DFT results

According to r2SCAN+D3(BJ)-ATM+SOC, Zr₃PdZn₂ (No. 99) has a formation energy of -0.4 eV per atom.

According to RPA@r2SCAN, LiYOSe (No. 160) has a formation energy of -2.4 eV per atom.

According to MACE-MPA-0 (machine-learned potential), MgCd3SeTeS2 (Amm2) has a formation energy of -0.7 eV per atom.

At the HSE06+D3(BJ) level, LuBi₃O₄Br₄ (No. 107) shows a formation energy of -1.7 eV per atom.

At the DFT-PBEsol level, Zr₃Ti₃SiAs₂ (No. 189) shows a formation energy of -1.0 eV per atom.

According to r2SCAN+rVV10, Al₄NP₃ (No. 38) has a formation energy of -0.7 eV per atom.

According to DFT-HSE06, HgPbS2 (P-4m2) has a formation energy of -0.3 eV per atom.

According to SCAN, CoSc₃N (No. 221) (remark: doubtful) has a formation energy of -0.9 eV per atom.

At the PET-MAD-S 1.6 (machine-learned potential) level, MgGeAs2 (I-42d) shows a formation energy of -0.3 eV per atom.

At the r2SCAN+D3(BJ) level, BeCdSe₂ (No. 33) (remark: doubtful: it includes the strain energy of another functional's geometry) shows a formation energy of -0.8 eV per atom.

At the r2SCAN+D3(BJ) level, In₂GaAl₃Se₃S₃ (No. 157) shows a formation energy of -0.8 eV per atom.

At the DFT-PBEsol level, V₄GePN₂ (No. 187) shows a formation energy of -1.0 eV per atom.

According to MACE-MPA-0+D3(BJ) (machine-learned potential), SbSI (C2/m) has a formation energy of -0.6 eV per atom. As measured, SbSI (phase not stated) has a formation enthalpy of -25.4 kcal/mol (vapour pressure measurement).

At the RPA@r2SCAN level, TiCu₂Al (No. 123) shows a formation energy of -0.2 eV per atom.

At the SevenNet-0+D3(BJ) (machine-learned potential) level, LiLaSn2O6 (R3) shows a formation energy of -2.2 eV per atom.

At the DFT-HSE06 level, LuScN2 (C2/m) shows a formation energy of -2.0 eV per atom.